Simulation summary

When digallium tetrachloride (GaCl2) (space group #52) is calculated with r²SCAN+rVV10, the electron effective mass for density of states calculations is 0.95 m_e, the CB effective density of states at 300 K is 2.3e+19 per cm³, the ΔE to next CB is 0.25 eV, the mh* is 2.7 m_e, the hole DOS effective mass is 5.1 m_e and the effective valence band density of states (300 K) is 2.9e+20 per cm³.
We ran r2SCAN on SrCa2HgF8 (strontium calcium mercury fluoride) (space group #47) and found that its ΔHf is -3.6 eV atom⁻¹.
We ran r2SCAN on the Hf-Ag-Au compound Hf4AgAu (space group #123) and found that its Ag-site Vzz is -7.46 ×10²¹ V/m² and its ηQ(Ag) is 0.00.
When U6O11 (uranium oxide) (space group #8) is calculated with r²SCAN+U shifted to the HSE06 gap, the long-wavelength index of refraction is 3.13, the electronic contribution to the dielectric constant is 9.78, the 589 nm refractive index is 2.06, the Δn (long-wavelength limit) is 1.342, the birefringence Δn at 589 nm is 0.664 and the E_onset (direct absorption, α = 1/μm) is 0.71 eV.
We ran r2SCAN on NiRhPtGe (space group Fmmm) and found that its computed electronic band gap Eg with SOC included is 0.00 eV.
When C6H4Br2S (space group #14) is calculated with r²SCAN+rVV10 shifted to the HSE06 gap, the E_onset (direct absorption, α = 1/μm) is 3.48 eV, the computed blueshift of the absorption onset from the bandgap is 0.06 eV, the E_onset (direct absorption, α = 10/μm) is 3.67 eV, the α at 589 nm (direct transitions only) is 0.00 per μm and the ideal solar cell efficiency for a 0.5 μm thick absorber with direct absorption only is 1.3 %.
When AgUVO6 (silver uranium vanadium oxide) (space group #14) is calculated with r2SCAN, the average QTAIM atomic volume of Ag is 20.6 Å^3, the average QTAIM atomic volume of U is 14.1 Å^3, the average QTAIM atomic volume of V is 7.1 Å^3 and the average QTAIM atomic volume of O is 14.8 Å^3.
When Tl3NdY2Se6 (thallium neodymium yttrium selenide) (space group #12) is calculated with r²SCAN+rVV10, the distance between the nearest yttrium and selenium atoms is 2.87 Å, the distance between the nearest neodymium and selenium atoms is 2.95 Å and the distance between the nearest thallium and selenium atoms is 3.26 Å.
We ran r2SCAN on Y2AuS (yttrium gold sulfide) (space group #63) and found that its spectral width of the hyperbolic regime is 0.00 eV and its avg. Im ε_inter for λ from 800 to 2500 nm is 28.
We ran r2SCAN on the Sc-Ti compound ScTi5 (space group #15) and found that its plasma frequency is 2.10 eV, its vF,rms is 1.97 ×10⁵ m/s, its resistivity–mean free path product (ρλ) is 25.4 ×10⁻¹⁶ Ω m², its lowest plasma frequency ωp is 1.85 eV, its maximum plasma frequency is 2.40 eV and its resistivity–mean free path product along the best axis is 22.4 ×10⁻¹⁶ Ω m².
When the Sc-Cu-Au compound ScCuAu2 (space group #59) is calculated with r2SCAN, the shear modulus G is 37.3 GPa, the modulus of elasticity is 102 GPa, the Poisson's ratio σ is 0.37, the calculated density is 12.5 g/cm^3, the bulk modulus is 129 GPa and the universal anisotropy factor AU is 0.35.
When Ti4CoIr (space group P4/mmm) is calculated with r2SCAN, the d ln μ/d ln V of the magnetic moment μ is 2.36 and the bulk modulus is 163 GPa.
When PdCrBr6 (space group C2/m) is calculated with r²SCAN+U+rVV10, the cell volume per atom is 28 Å^3/atom.
When Ca2Pd3P3 (calcium palladium phosphide) (space group #71) is calculated with r2SCAN, the mean Bader effective charge QB of Ca is 1.44 e, the mean Bader effective charge QB of Pd is -0.36 e and the mean Bader effective charge QB of P is -0.60 e.
When Pt2Y6Se3S (space group #12) is calculated with r2SCAN, the cell volume per atom is 24 Å^3/atom.
We ran r2SCAN on U6Co (space group I4/mcm) and found that its average QTAIM atomic volume of U is 20.2 Å^3 and its average QTAIM atomic volume of Co is 13.5 Å^3.